Computed values

Formula	Symmetry	Functional	Calculated density [g/cm³]	ΔE vs. competing phases [meV/atom]	E$_{coh}$ per atom [eV/atom]
YH$_2$Br	No. 166	r2SCAN+rVV10	4.55	-17	3.89